Calculated properties

When Sb in solid solution in HfN [Fm-3m] (rich limits from the elemental reference phases or the onset of spontaneous vacancy formation, neglecting secondary compound phases) is calculated with RPBE on r2SCAN geometries (remark: the same calculation in r2SCAN missed its lab check), the activation energy for Hf-vacancy-mediated diffusion at equilibrium under Hf-rich conditions, referenced to the most stable site is 4.57 eV, the activation energy for N-vacancy-mediated diffusion at equilibrium under Hf-rich conditions, referenced to the most stable site is 2.83 eV, the activation energy for Hf-vacancy-mediated diffusion at equilibrium under N-rich conditions, referenced to the most stable site is 3.80 eV and the activation energy for N-vacancy-mediated diffusion at equilibrium under N-rich conditions, referenced to the most stable site is 5.13 eV.